Simulation summary

With HSE06 ΔSCF on r2SCAN geometries, we obtain for a Ga atom (neighbours O at 1.85, 1.86 and 1.97 Å; H at 1.55 Å; nearest metal Ga at 2.99 Å; 1.55 Å from the defect) at interstitial H (charge -1; as H on metal; nearest metals Ga at 1.6 Å, Zn at 2.9 Å, Ga at 3.2 Å, In at 3.2 Å and Ga at 3.3 Å) in amorphous InGaZnO4 (remark: not checked against measurements; a learned potential made the glass; usually not the lowest form at this charge; without the cell's charged background, about 0.2 eV higher per unit of positive charge) a core-level Ga 2p binding-energy shift (relative to its element's mean in the defect-free film) of -0.22 eV.
With HSE06 ΔSCF on r2SCAN geometries, we obtain for a Ga atom (neighbours O at 1.83, 1.85, 1.88 and 2.03 Å; nearest metal Ga at 3.01 Å; 2.77 Å from the defect) at an O vacancy (charge +2; the missing O was bonded to 3 Ga and 1 Zn; nearest metals Ga at 2.1 Å, Ga at 2.3 Å, Ga at 2.8 Å, Zn at 2.9 Å and Ga at 3.1 Å) in amorphous gallium zinc oxide with an atomic Ga:Zn ratio of 5:1 (remark: not checked against measurements; a learned potential made the glass; includes a lasting rearrangement of the glass; without the cell's charged background, about 0.2 eV higher per unit of positive charge) a core-level Ga 2p binding-energy shift (relative to its element's mean in the defect-free film) of 0.96 eV.
With HSE06 ΔSCF on r2SCAN geometries, we obtain for Hf_Ga in β-Ga2O3 (charge +1, on the Ga site with 6 O at 1.94 to 2.07 Å, atom: Ga with 6 O at 1.92 to 2.13 Å, 3.1 Å from the defect) (remark: such values missed their lab check, which had only other elements) a core-level Ga 2p binding-energy shift (relative to the same site in the perfect crystal) of 0.48 eV and a core-level Ga 2p binding-energy shift (relative to the mean over Ga's sites in the perfect crystal) of 0.44 eV.
Calculations on a Ga atom (with a share of the trapped electrons; neighbours O at 1.82, 1.91, 2.02 and 2.03 Å; nearest metal In at 2.85 Å; 1.67 Å from the defect) at an O vacancy (charge 0; the missing O was bonded to 1 In, 1 Ga and 2 Zn; nearest metals Ga at 1.7 Å, In at 1.8 Å, Zn at 1.9 Å, Zn at 2.8 Å and Zn at 2.9 Å) in In-Ga-Zn oxide (amorphous, 5:1:6 metal atomic ratio) with HSE06 ΔSCF on r2SCAN geometries (remark: not checked against measurements; a learned potential made the glass) yield a core-level Ga 2p binding-energy shift (relative to its element's mean in the defect-free film) of -0.41 eV.